Calculated properties

| formula | space group | case | method | calculated energy gap [eV] |
|---|---|---|---|---|
| Pd₅Zn₂Al | #139 | (1 0 0) slab, film 8.0 angstroms in thickness | HSE06 | 0.0 |
| CoPtCu2 | P4mm | (110) surface, 3.8 Å film | HISS | 0.0 |